First-principles data

Q: What does DFT-r2SCAN give for an In atom (bonded to 5 O; to 6 O without the defect; 2.69 Å from the defect) at an O vacancy holding one H (charge +1; as H on metal; the missing O was bonded to 3 In and 1 Zn; nearest metals Zn at 2.0 Å, In at 2.0 Å, In at 2.7 Å, In at 3.1 Å and Ga at 3.3 Å) in a-InGaZnO4 obtained at a quenching rate of 3 K ps⁻¹ (remark: not checked against measurements; a learned potential made the glass; without the cell's charged background, about 0.2 eV higher per unit of positive charge; with the core hole its sign may differ)?
A: The initial-state In 1s binding-energy shift (relative to its element's mean in the defect-free film) is 0.38 eV and the initial-state In 1s binding-energy shift (relative to the same atom without the defect) is 0.01 eV.